Computed values

Q: What does r2SCAN+U+rVV10 give for Mo₂WK₂O₁₀ [P2₁2₁2₁]?
A: The weighted surface energy of the Wulff shape is 0.39 J/m2, the surface area fraction of the dominant form on the equilibrium crystal shape is 63 %, the equilibrium crystal shape (ECS) flatness is 1.25, the Wulff shape elongation is 1.86, the equilibrium morphology sphericity is 0.84 and the 5 nm particle formation energy is -2.070 eV per atom.

Task: estimate the DFT (r2SCAN) result for CdPt₄BaB₂ [I4̄2m] (face: (0 0 1)).
Answer: weighted surface energy of the Wulff shape 0.97 J/m2, equilibrium crystal shape (ECS) flatness 1.59, Wulff shape elongation 1, equilibrium morphology sphericity 0.89, 5 nm particle formation energy -0.400 eV per atom and {001} Wulff area fraction 21 %

Q: What does r2SCAN+rVV10 give for Al₄Ga₆Zn₃Ge₃P₁₆ [P4̄3n]?
A: The weighted surface energy of the Wulff shape is 1.10 J/m2, the surface area fraction of the dominant form on the equilibrium crystal shape is 93 %, the equilibrium crystal shape (ECS) flatness is 1, the Wulff shape elongation is 1, the equilibrium morphology sphericity is 0.92 and the 5 nm particle formation energy is -0.296 eV per atom.

Task: estimate the DFT (r2SCAN) result for CrTlTeO₆ [P3̄1c] (remark: with most of the surface rearranged).
Answer: weighted surface energy of the Wulff shape 0.73 J/m2, equilibrium crystal shape (ECS) flatness 1.94, Wulff shape elongation 1, equilibrium morphology sphericity 0.89 and 5 nm particle formation energy -1.345 eV per atom

Task: estimate the DFT (r2SCAN) result for Zr₃O [Imma].
Answer: weighted surface energy of the Wulff shape 1.89 J/m2, surface area fraction of the dominant form on the equilibrium crystal shape 23 %, equilibrium crystal shape (ECS) flatness 1.05, Wulff shape elongation 1.01, equilibrium morphology sphericity 0.96 and 5 nm particle formation energy -1.248 eV per atom

Task: estimate the DFT (r2SCAN) result for Sc₂C₃N₆ [P6₃/mcm].
Answer: weighted surface energy of the Wulff shape 0.64 J/m2, surface area fraction of the dominant form on the equilibrium crystal shape 70 %, equilibrium crystal shape (ECS) flatness 1, Wulff shape elongation 1.72, equilibrium morphology sphericity 0.88 and 5 nm particle formation energy -0.759 eV per atom

Task: estimate the r2SCAN+rVV10 result for Na2CuSbTe3 [P213].
Answer: weighted surface energy of the Wulff shape 0.38 J/m2, equilibrium crystal shape (ECS) flatness 1, Wulff shape elongation 1, equilibrium morphology sphericity 0.96 and 5 nm particle formation energy -0.405 eV per atom

Task: estimate the r2SCAN+rVV10 result for Sn₄Sc₄Ba₅K [P4/mmm].
Answer: weighted surface energy of the Wulff shape 0.44 J/m2, surface area fraction of the dominant form on the equilibrium crystal shape 56 %, equilibrium crystal shape (ECS) flatness 2.66, Wulff shape elongation 1, equilibrium morphology sphericity 0.78 and 5 nm particle formation energy -0.433 eV per atom

Task: estimate the DFT (r2SCAN) result for NaNb24C12O8 [P-3m1].
Answer: weighted surface energy of the Wulff shape 0.54 J/m2, surface area fraction of the dominant form on the equilibrium crystal shape 81 %, equilibrium crystal shape (ECS) flatness 8.92, Wulff shape elongation 1 and equilibrium morphology sphericity 0.45

Q: What does DFT (r2SCAN) give for Zn₃Mg₂Li [P6₃/mmc] (face: (0 0 1))?
A: The weighted surface energy of the Wulff shape is 0.91 J/m2, the surface area fraction of the dominant form on the equilibrium crystal shape is 32 %, the equilibrium crystal shape (ECS) flatness is 1.11, the Wulff shape elongation is 1, the equilibrium morphology sphericity is 0.97 and the 5 nm particle formation energy is -0.052 eV per atom.

Q: What does DFT (r2SCAN) give for Ta₃Ti₉KC₈O₆ [P31m]?
A: The weighted surface energy of the Wulff shape is 0.72 J/m2, the surface area fraction of the dominant form on the equilibrium crystal shape is 65 %, the equilibrium crystal shape (ECS) flatness is 4.13, the Wulff shape elongation is 1, the equilibrium morphology sphericity is 0.64 and the 5 nm particle formation energy is -1.610 eV per atom.

Task: estimate the DFT (r2SCAN) result for ordered ScSb₀.₅As₀.₅ [R3̄m].
Answer: weighted surface energy of the Wulff shape 0.65 J/m2, surface area fraction of the dominant form on the equilibrium crystal shape 100 %, equilibrium crystal shape (ECS) flatness 1, Wulff shape elongation 1.02, equilibrium morphology sphericity 0.81 and 5 nm particle formation energy -1.201 eV per atom

Q: What does DFT (r2SCAN) give for Ti₃Sr₂NaON₅ [P4/nmm]?
A: The weighted surface energy of the Wulff shape is 0.87 J/m2, the surface area fraction of the dominant form on the equilibrium crystal shape is 52 %, the equilibrium crystal shape (ECS) flatness is 2.26, the Wulff shape elongation is 1, the equilibrium morphology sphericity is 0.81 and the 5 nm particle formation energy is -1.646 eV per atom.

Task: estimate the DFT (r2SCAN) result for CsSi₂₁As₃ [Pm].
Answer: weighted surface energy of the Wulff shape 0.49 J/m2, surface area fraction of the dominant form on the equilibrium crystal shape 69 %, equilibrium crystal shape (ECS) flatness 4.28, Wulff shape elongation 1.01 and 5 nm particle formation energy 0.091 eV per atom

Task: estimate the DFT (r2SCAN) result for TaHf₂Ba₂RbO₉ [Cmcm].
Answer: weighted surface energy of the Wulff shape 0.38 J/m2, surface area fraction of the dominant form on the equilibrium crystal shape 74 %, equilibrium crystal shape (ECS) flatness 5.89, Wulff shape elongation 1.04, equilibrium morphology sphericity 0.56 and 5 nm particle formation energy -3.287 eV per atom

Task: estimate the DFT (r2SCAN) result for Tb₂BaO₄ [C2/m].
Answer: weighted surface energy of the Wulff shape 0.87 J/m2, surface area fraction of the dominant form on the equilibrium crystal shape 49 %, equilibrium crystal shape (ECS) flatness 2.04, Wulff shape elongation 1.03, equilibrium morphology sphericity 0.82 and 5 nm particle formation energy -3.432 eV per atom